Computed values

compound & case & method & remark & lower bound on log10(r$_{uptake}$ on W(110) / r$_{uptake}$ on SiO$_2$) at 150 °C & lower bound on log10(r$_{uptake}$ on W(110) / r$_{uptake}$ on SiO$_2$) at 250 °C & lower bound on log10(r$_{uptake}$ on W(110) / r$_{uptake}$ on SiO$_2$) at 350 °C & upper limit of log10 of the uptake rate on W(110) over that on SiO$_2$ at 150 °C & upper limit of log10 of the uptake rate on W(110) over that on SiO$_2$ at 250 °C & upper limit of log10 of the uptake rate on W(110) over that on SiO$_2$ at 350 °C \\
\hline
bare W(110) as against amorphous SiO$_2$ with 4.1 × 10¹⁴ OH/cm² & initial uptake of methoxo(methyl)bis(methylcyclopentadienyl)hafnium after the inhibitor acetylacetone (enol) (100 Pa; a layer with a one-molecule gap in each cell wherever it stays), p$_{precursor}$ = 10 Pa & transition-state theory on optB88-vdW//r2SCAN+rVV10 (no better than guessing on published processes) & r2SCAN+rVV10 missed its lab check on sticking probabilities; first steps on ideal surfaces, not a film's selectivity; one patch of a glass that a learned potential made; the limits are for a further step that takes 1 s or no time; the reference surface relaxed to a lower form; the slab has a lower form; this approach missed its lab check on selectivity; uptake on W(110) may be too low & -17.1 & -17.9 & -18.3 & 0.0 & -4.9 & -5.2 \\